[r2SCAN] UCuAsN in P4/nmm: net magnetic moment = 0.3 μB/atom
[r2SCAN+U] ZrCrSr2O6 in Fm-3m: net magnetic moment = 0.0 μB/atom
[PBE] PbS in I41/a: net magnetic moment = 0.0 μB/atom
[r2SCAN] Ga3CrSc2 in P6_3/mmc: net magnetic moment = 0.5 μB/atom
[r2SCAN+rVV10] Ca2PbCl6 in Immm: net magnetic moment = 0.0 μB/atom
[r2SCAN] Pa2SrO6 in P4/mmm: net magnetic moment = 0.0 μB/atom
[PBE] Mg2Er in I4/mmm (remark: 4f moments left out): net magnetic moment = 0.0 μB/atom
[r2SCAN] KBC4N4 in I4_1/a: net magnetic moment = 0.0 μB/atom